DFT results

formula	space group	theory	result
AgO2Sc	R-3m	PET-OMat-S (machine-learned potential)	volume 16.7 Å³ per atom
GeHf5N8	R-3m	SevenNet-0 (machine-learned potential)	transverse speed of sound in a polycrystal 2.742 km/s; elastic Debye temperature 391.4 K